DFT results

WAl6 [Cmcm]; r2SCAN; atomic volume 16.7 Å3/atom
Y₇In₃O₂ [I4/mmm]; r2SCAN; formation energy from the elements -1.41 eV per atom
Mn₂SnN₃ [Cmc2₁], (001) slab; r2SCAN; E_surf 1.11 J/m²
Nb3SeS4 [R3m], (0001) surface, slab: large; RPBE; E_ads of OOH (RPBE) 4.82 eV
Rb₂CaH₄ [I4/mmm]; r²SCAN+U ΔSCF, scaled to measurement; estimated E_abs (Ce³⁺, lowest 4f→5d) 2.19 eV
Ge2NbOF7 [Pc]; r²SCAN+rVV10; atomic volume 14.5 Å3/atom
Ti₁₂Tl₅C₈ [P-6m2]; r2SCAN; G 100 GPa; Young's modulus E 245 GPa
NbNi₅ [F-43m]; r2SCAN; atomic volume 11.6 Å3/atom